formula	system	theory	remark	result
Si2H6 adsorbed on Si-terminated TaSi2(10-12) precovered with 7.9 Br per nm²	1.53 nm² cell	RPBE//rev-vdW-DF2	the same calculation in rev-vdW-DF2 missed its lab check on clean surfaces; the surface itself rearranges; it may split as it lands; an adsorbate has partly split; the layer has a lower arrangement that the search missed; may include a further rebuilding of the surface; it binds differently on the clean surface	adsorption energy relative to that on the clean surface (positive = destabilized) 0.61 eV
Ge(100)-(2×1), with one SH and one H on each dimer, and every SH on the same side of the row	band of the antisymmetric Hf-Cl stretch of Cl bonded to Hf (one mode per cell) at the reacting site after the step S-H* + HfCl4 → S-HfCl3* + HCl, 1.3 nm² cell	rev-vdW-DF2	the product may have lower forms	wave number (harmonic) 325 cm-1